Simulation summary

crystal  space group  theory  volume per atom [Å^3/atom]
Ge3Si  Cm  PET-MAD-S 1.6 (machine-learned potential)  22.1